Computed values

[r2SCAN+rVV10] Ge(110), with one H on each top Ge atom, after adsorbing 1.5 HCl per nm², 1.36 nm² cell (remark: a rebuilt layer, which a real surface needn't reach; from a provisional projection): mean Cl-Ge ICOHP for added Cl bonded to 1 Ge = -5.72 eV, ICOBI bond index of the Cl–Ge bonds, averaged over added Cl with Ge coordination number 1 = 0.82